Within HSE, SrPtTeO6 (P312) is found to have a calculated smallest direct band-gap energy Eg,dir of 4.15 eV, a calculated band-gap energy (incl. SOC) of 3.94 eV and a calculated smallest direct gap including spin–orbit coupling (SOC) of 3.94 eV.
Within r²SCAN with spin–orbit coupling, Tl2Cd(TeO3)2 (C2/m) is found to have an energy separation of the spin-split valence bands of 0.00 meV, a valence-band spin-splitting strength αv of 0.00 eV Å, a conduction band spin-splitting energy of 0.00 meV and a spin-splitting parameter α of the conduction band of 0.00 eV Å.
trigonal Cr1 F6 In1 Sn1 (#156) was studied in r²SCAN+U+rVV10, where its effective mass of conduction electrons within the a–b plane equals 1.7 m_e and its electron effective mass along c equals 1.7 m_e.
Within r²SCAN+rVV10, monoclinic Cl3 La6 Os1 Pt2 (#12) is found to have a wavelength of the dip in reflectivity of 570 nm and a reflectance at the dip minimum of 21 %.
trigonal In2 Rh2 Zr1 (#164) was studied in r²SCAN (remark: metallic, and in good metals electrons carry most of the heat), where its B/G equals 2.98, its longitudinal sound velocity vL equals 4.71 km/s, its transverse speed of sound equals 2.27 km/s, its average elastic wave velocity vm equals 2.55 km/s, its Debye temperature equals 282 K and its minimum phonon thermal conductivity equals 0.71 W/(m·K).
ScMo2O7F (P2/c) was studied in r²SCAN shifted to the HSE06 gap, where its refractive index in the long-wavelength limit equals 2.14, its high-frequency dielectric constant equals 4.56, its RI at 589 nm equals 2.21, its Δn (long-wavelength limit) equals 0.038, its birefringence Δn at 589 nm equals 0.051 and its V-number equals 22.
Within r²SCAN, orthorhombic Ca1 S4 Y2 (#62) is found to have a shear modulus of elasticity of 32.6 GPa, a Young modulus of 84.0 GPa, a transverse contraction ratio of 0.29, a density ρ of 3.46 g/cm3, an inverse volume compressibility of 66.3 GPa and an elastic anisotropy (universal index) of 0.70. When it is measured, the density is 3.48 g/cm³ (Yb3S4 type, low-temperature modification, X-ray).
orthorhombic Ca1 La2 N4 Np1 (#42) was studied in r²SCAN, where its calculated Eg equals 0.13 eV.